First-principles data

When the (11-20) surface of Ir3Si2 in P-3m1 (7.9 Å film) is calculated with DFT (LDA), the average DOS within approximately ±0.2 eV of the Fermi level is 0.593 states/eV per atom.